First-principles data

[DD-PBE0 on HSE06 geometries] wurtzite aluminum nitride, Mg_Al–Hf_Al pair, charge -1, spin 1/2, about Cs symmetry, nucleus: Al with 4 N at 1.87 to 1.90 Å, 5.27 Å from the atom with the most spin: ²⁷Al quadrupolar coupling constant = 2.20 MHz, Voronoi spin population of the atom = 0.009 electrons